Simulation summary

crystal & symmetry & case & theory & remark & result \\
\hline
MgAg$_2$Cu & I$\bar{4}$m2, no. 119 & (100) slab, film 3.9 angstroms in thickness & DFT (PBEsol) & - & DOS within ~0.2 eV of E$_F$ 0.392 states/eV per atom \\
BaH$_2$SiP$_4$O$_{14}$ & P$\bar{1}$, no. 2 & substitutional nitrogen on the oxygen site (site 5 of 7), dopant: N, 3.57% & r2SCAN meta-GGA & doubtful: the result may have an error that comes from the set-up or the analysis & maximum spin magnetic moment on a single atom 0.301 μB \\